Computed values

Task: estimate the PBE+D3(BJ) result for a two-dimensional (2D) nanosheet of Ti4N4Cl3Br in Fmm2 (1 layer thick).
Answer: formation energy per atom -1.55 eV atom⁻¹

Q: What does rVV10 give for ThTe3 in P21/m?
A: The formation energy per atom is -0.93 eV atom⁻¹.

Q: What does DFT-PBEsol give for Pt2GeSi in Pmc21?
A: The formation energy per atom is -0.61 eV atom⁻¹.

Q: What does PBE+D3(BJ) give for a two-dimensional (2D) nanosheet of lithium tetrachlorogallate in C2/m (1 layer thick)?
A: The formation energy per atom is -1.40 eV atom⁻¹.

Task: estimate the MACE-MPA-0 (machine-learned potential) result for Cu2Cr6CN in Fm-3m.
Answer: formation energy per atom -0.03 eV atom⁻¹

Q: What does DFT-PBEsol give for Hg8SeSTe6 in Amm2?
A: The formation energy per atom is -0.15 eV atom⁻¹.

Q: What does PBE+D4 give for AlIn7Ga4As12 in P1 (remark: doubtful: it includes the strain energy of another functional's geometry)?
A: The formation energy per atom is -0.19 eV atom⁻¹.

Task: estimate the DFT-PBE result for Al2GaSb3 in P3m1.
Answer: formation energy per atom -0.16 eV atom⁻¹

Q: What does DFT-PBEsol give for AlAgSb4O12 in P2/m?
A: The formation energy per atom is -1.48 eV atom⁻¹.

Task: estimate the MACE-MPA-0 (machine-learned potential) result for Cs2ZrI6 in Fm-3m.
Answer: formation energy per atom -1.44 eV atom⁻¹

Q: What does MACE-MPA-0 (machine-learned potential) give for TaNbC2 in Pm?
A: The formation energy per atom is -0.12 eV atom⁻¹.

Task: estimate the PET-MAD-S 1.6 (machine-learned potential) result for Sn2InAlSr2 in P6_3mc.
Answer: formation energy per atom -0.57 eV atom⁻¹